Simulation summary

WC predicts that a P-on-Si substitution (P_{Si}) (next to 1 Si and 3 Sn) in SiSn (P3m1) (1 in 12) (remark: doubtful: it includes the strain energy of another functional's geometry) has a substitution energy of 0.1 eV.
PET-OMat-S (machine-learned potential) gives B substituting for Si (next to 1 Ge and 3 Si) in GeSi3 (P-6m2) (1 in 24) a substitution energy of 0.8 eV.
MACE-MPA-0 (machine-learned potential) gives a Bi-on-Sn substitution (Bi_{Sn}) (site 2 of 2) in HfTiSn2S8 (P1) (1 in 4) (remark: doubtful: it includes the strain energy of another functional's geometry) a substitution energy of 0.9 eV.
GGA-PBE predicts that Ge substituting for As in Ag3AsS4 (P-43m) (1 in 4) has a substitution energy of -0.9 eV.